product complex (PC) for PtF5I + HI → PtF4I2 + HF (protolysis, gas phase), triplet multiplicity by ωB97X-D3(BJ) => bond order from Mayer analysis of the extra I···I contact between the two reacting species 0.18, total Hirshfeld charge of the reactant 1 fragment -0.48 e, integrated spin density on the atoms of reactant 1 1.14